{"compound": "an isolated pair of neutral Na and Cd atoms", "system": "lowest electronic state found", "method": "scalar-relativistic r2SCAN", "energy difference ΔE between the second-lowest and lowest electronic configurations found at a separation of 1.6 Å [eV]": 0.07, "energy difference ΔE between the second-lowest and lowest electronic configurations found at a separation of 1.8 Å [eV]": 0.21, "energy difference ΔE between the second-lowest and lowest electronic configurations found at a separation of 2 Å [eV]": 0.36, "energy difference ΔE between the second-lowest and lowest electronic configurations found at a separation of 2.2 Å [eV]": 0.52, "energy difference ΔE between the second-lowest and lowest electronic configurations found at a separation of 2.4 Å [eV]": 0.68, "energy difference ΔE between the second-lowest and lowest electronic configurations found at a separation of 2.6 Å [eV]": 0.84}
{"compound": "clean (110) surface of tungsten", "system": "Hf(NO3)4 adsorbed on a full inhibitor layer of acetic acid (bound by AcOH → C2H3O2* + ½ H2; 7.4 per nm²), less one molecule per cell,, A = 1.48 nm² per cell", "method": "r2SCAN+rVV10", "remark": "not checked against measurements; the adsorbed precursor is ionized, so this holds only at about one per cell", "energy change on adsorption of the intact molecule (negative if bound) [eV]": -1.07}
{"compound": "freestanding (101)-oriented HfO2 thin film 8 cation layers thick, cut from the ferroelectric orthorhombic Pca2_1 phase", "system": "polar axis [001], F-substituted surfaces, 1 O per 36 Å² on each face exchanged for 2 F apiece", "method": "r2SCAN on r2SCAN+rVV10 geometries", "remark": "not checked against measurements", "polymorph energy of the bulk from which the slab was cut, measured from the monoclinic (P21/c) bulk [meV per cation]": 61.7}
{"compound": "underdense amorphous InGaZnO4 of density 5.53 g/cm³", "system": "H atom (of a hydroxyl; nearest O at 0.979 and 2.02 Å; its O has Ga at 1.92 Å (which has 5 O), Zn at 2.09 Å (4 O), Zn at 2.13 Å (4 O)) at interstitial H (charge +1; as a hydroxyl; nearest metals Zn at 2.4 Å, Zn at 2.4 Å, Zn at 2.4 Å, Ga at 2.4 Å and In at 2.7 Å)", "method": "LAK on r2SCAN geometries", "remark": "such values missed their lab check, which had only other elements; a learned potential made the glass", "NQCC C_Q for ²H [MHz]": 0.252, "electric field gradient asymmetry parameter": 0.06}
{"compound": "Pd2Al3", "space_group": "#164", "system": "native Pd interstitial (Pd_i)", "method": "DFT (r2SCAN)", "remark": "this method missed its lab check on diffusion in compounds; a lower path may exist", "migration barrier along c [eV]": 4.66, "Q∥c (formation plus migration), stoichiometric crystal at 300 °C [eV]": 5.26}
{"compound": "second saddle point along the reaction path for Si–N bond rupture by H3PO4 in water-solvated Si(OH)3-N(CH3)2 (cluster model for SiCN)", "system": "3 further explicit waters, etchant at 1 mol/L, associative path; at this point: Si-N breaks", "method": "B3LYP-D4/C-PCM", "Si-N bond distance (bond to the leaving group) [Å]": 2.765, "imaginary frequency (absolute value) [1/cm]": 46}
{"compound": "gaseous W(NH2)6", "method": "PBE0-D3(BJ)", "coordination bond length W-N, central atom to ligand [Å]": 1.988, "q_IAO of the central W [e]": 1.75, "QTAIM atomic charge q(W) at the central atom [e]": 2.88}
{"compound": "Al at the Σ3 (112)[1-10] symmetric tilt grain boundary (coherent twin) in bcc Mo", "system": "substituting for Mo, 1.37 solute atoms per nm²", "method": "r2SCAN + Landauer transport", "remark": "this method missed its lab check on pure metals' clean boundaries; the solute hardly binds there; the solute's site lies off the boundary plane; may not be converged", "additional specific resistance due to the solute [fΩ m²]": 0.086, "resistance–area product (RA) [fΩ m²]": 0.747, "mean electron reflection probability [%]": 47.2, "Landauer conductance per unit area [×10¹⁵ S/m²]": 0.6327}
{"compound": "wurtzite aluminum nitride", "space_group": "#186", "system": "vanadium substitutional on Al", "method": "hybrid DFT (HSE06)", "remark": "this method missed its lab check", "highest stable defect charge state [e]": 2, "minimum stable charge q_min [e]": -1}
{"compound": "magnesia", "space_group": "#225", "system": "complex formed by a Mg vacancy and a N substitutional on O (V_Mg–N_O), charge -2, spin 1/2, about C4v symmetry, nucleus: O with 5 Mg at 1.97 to 2.05 Å, 3.11 Å from the atom with the most spin, mean of 4 alike", "method": "DD-PBE0 on HSE06 geometries", "isotropic ¹⁷O hyperfine constant A_iso [MHz]": -3.82, "anisotropic part b of the ¹⁷O hyperfine interaction (A∥ = a_iso + 2b) [MHz]": -1.91, "eQV_zz/h at the ¹⁷O nucleus [MHz]": 1.44, "integrated spin magnetization in the atom's Voronoi volume [electrons]": 0.010}
{"compound": "HfN", "space_group": "Fm-3m", "system": "Mn on Hf's site at the coherent twin boundary through the cations on (111)", "method": "PBEsol on r2SCAN geometries", "remark": "not checked against measurements", "ΔE_seg (site adjacent to the fault plane, nearest position, negative = segregation favored) [eV]": 0.360, "E_seg at the most stable site near the fault, negative for binding [eV]": 0.045}
{"compound": "AlH(CH3)2I* dissociation to AlH(CH3)2* + I* on the (110) face of the γ phase of TiAl, Al-terminated", "method": "r2SCAN+rVV10//rev-vdW-DF2", "remark": "this method puts whole depositions too far uphill; an adsorbate has partly split; the slab's lower magnetic state isn't used", "energy of reaction with all species adsorbed separately [eV]": -0.05}
{"compound": "an isolated pair of neutral Fe and Ge atoms", "system": "lowest electronic state found, classical scattering by the repulsive part of the potential, by centre-of-mass energy", "method": "scalar-relativistic MP2", "remark": "not checked against measurements; less sure, as one determinant describes the pair poorly; far from CCSD(T), as second order isn't enough", "σm at 100 eV [Å²]": 3.55, "σm at 300 eV [Å²]": 2.25}
{"compound": "solid W(C6H9)(C5H5)(CO)2 (C6H9 has SMILES C1=CCCC[CH-]1)", "system": "hypothetical molecular crystal isostructural with its chromium counterpart, space group P21/c, 4 formula units per primitive cell", "method": "rev-vdW-DF2", "remark": "this method missed its lab check on differences between like compounds; this functional's sublimation energies depend on the pseudopotentials", "static sublimation energy without vibrational contributions [kJ mol⁻¹]": 113.7, "ΔH_sub(298 K) estimated as ΔE_static − 2RT [kJ mol⁻¹]": 108.8, "cohesive energy of the crystal relative to unrelaxed molecules [kJ mol⁻¹]": 115.5, "conformational energy change from the in-crystal to the relaxed gas-phase geometry [kJ mol⁻¹]": -1.7}
{"compound": "amorphous In-Ga-Zn-O (In:Ga:Zn = 1:1:2)", "system": "Ga atom (bonded to 4 O; 3.85 Å from the defect) at an O vacancy holding one H (charge -1; as H on metal; the missing O was bonded to 2 In and 2 Zn; nearest metals In at 1.7 Å, Zn at 1.9 Å, Zn at 2.0 Å, Zn at 2.6 Å and Zn at 3.3 Å)", "method": "LAK on r2SCAN geometries", "remark": "such values missed their lab check; a learned potential made the glass; it may ionize in a larger cell; metals trap two of the electrons, and in HSE06 such forms are almost never as stable as charge +1; includes a lasting rearrangement of the glass", "⁷¹Ga quadrupole coupling C_Q (eQV_zz/h) [MHz]": 22.0}
{"compound": "clean TiN(100)", "system": "(2,4-dimethylpentadienyl)(ethylcyclopentadienyl)ruthenium adsorbed on a full inhibitor layer of ethanol (bound by EtOH → C2H5O* + ½ H2; 6.7 per nm²), less one molecule per cell,, 10 Pa gas pressure, 1.78 nm² cell", "method": "transition-state theory on r2SCAN+rVV10", "remark": "not checked against measurements; with estimated vibrations", "log10 of the equilibrium site occupancy (fraction of sites) by the intact molecule at 250 °C, neglecting reactions": -9.0}
{"compound": "gas-phase reaction [MoCl5]2 → 2 MoCl5", "method": "PBE0-D3(BJ)", "remark": "not checked against measurements; a ground state's spin is unsure", "dissociation enthalpy ΔH at 298 K [kJ mol⁻¹]": 57.4, "ΔS of reaction at T = 298 K and p = 1 bar [J/(mol K)]": 194}
{"compound": "vacuum-separated ZrO2 (-111) slab containing 5 cation layers and constructed from the monoclinic structure (space group P21/c)", "system": "surface loading of 4 HF for every 44 Å² of each face", "method": "one-shot HSE06 on r2SCAN+rVV10 orbitals and geometries", "remark": "not checked against measurements; sensitive to the arrangement of H; the k-mesh can miss a band edge", "energy from the valence band maximum to the vacuum level (average of both surfaces) [eV]": 7.54, "Eea averaged over the two sides [eV]": 2.07, "calculated E_gap (counting any surface states) [eV]": 5.47}
{"compound": "MoSi2", "space_group": "I4/mmm", "system": "randomly placed B atoms on Si sites, 12.2 per 100 lattice sites, or 18% of the Si sites", "method": "r2SCAN on PBEsol geometries", "estimated relative weight of Mo states in the Fermi-level PDOS [%]": 93, "estimated relative weight of Si states in the Fermi-level PDOS [%]": 5, "estimated relative weight of B states in the Fermi-level PDOS [%]": 2}
{"compound": "amorphous Si3N4 with surface densities of 4.3 NH2 and 4.3 NH per nm²", "system": "MoCl5 adsorbed on a full inhibitor layer of butylamine (bound by BuNH2 → C4H11N*; 1.7 per nm²), less one molecule per cell,, A = 1.16 nm² per cell", "method": "transition-state theory on optB88-vdW//r2SCAN+rVV10", "remark": "not checked against measurements; a better pose may have been missed; one patch of a glass that a learned potential made; the slab has a lower form; with estimated vibrations", "Arrhenius parameter Ea of molecular desorption at 400 °C [eV]": 1.93, "log10 of the rate coefficient for molecular desorption in s⁻¹ at 250 °C": 0.4, "log10 of the rate coefficient for molecular desorption in s⁻¹ at 400 °C": 4.6, "log10 of the rate coefficient for molecular desorption in s⁻¹ at 550 °C": 7.2}
{"compound": "oxygen in-diffusion at Ir(111)", "system": "oxygen coverage 1.7 nm⁻², from the most favorable site on the surface to the most favorable one at most 2.15 Å beneath it", "method": "BEEF-vdW + harmonic transition-state theory on rescaled rev-vdW-DF2 geometries and vibrations", "log10 k (k in s⁻¹) at 200 °C": -18.6, "log10 k (k in s⁻¹) at 300 °C": -13.2, "log10 k (k in s⁻¹) at 400 °C": -9.3}
{"compound": "copper dialuminide", "space_group": "#140", "system": "Mo substitutional on Al (Mo_Al), modelled in a 96-site supercell of the θ phase", "method": "DFT (r2SCAN)", "μ(Mo) [μB]": 0.00}
{"compound": "one Ti atom on free-standing monolayer h-BN with a six-atom hole (one ring) whose 6 rim atoms each carry one H", "method": "RPBE on r2SCAN+rVV10 geometries", "remark": "the same calculation in r2SCAN+rVV10 missed its lab check; an electronic state is unsure", "relative energy of the permeation transition state (reference: isolated atom) [eV]": -0.12, "energy relative to an adatom on the pristine sheet at the transition state for passing through [eV]": 0.25}
{"compound": "cobalt", "space_group": "#194", "system": "H interstitial at the 1/3⟨11-20⟩(0001) edge dislocation, b = 1/3⟨11-20⟩, ξ ∥ ⟨1-100⟩, gliding on (0001), periodic images of the defect 8.7 Å apart along the line", "method": "RPBE", "remark": "the same calculation in r2SCAN missed its lab check in other metals", "defect–dislocation binding energy, positive for attraction [eV]": 0.05}